{"formula": "HfH₂(101)/MgB₉N(101̄1) Schottky contact", "xc": "r²SCAN+rVV10 with HSE06 band edges", "remark": "this method failed a lab check: a barrier's change between two metals on one substrate", "Schottky barrier Φn [eV]": 0.81, "Schottky barrier Φp [eV]": 1.54}